We ran vdW-DF3-opt2 on AlZn2Ti3 (P4/mmm, tetragonal) and found that its volume is 15.3 Å³/atom.